formula, space group, method, magnetic moment [μB per atom]
Sn2MnTe4, C2/m, rVV10, 0.54